First-principles data

- Se$_2$TbTl(10$\bar{1}$4) surface (space group R$\bar{3}$m, #166), outermost layer Se, subsurface TlTb: r2SCAN+rVV10 Δz of surface Se (positive away from the slab center) -0.04 angstrom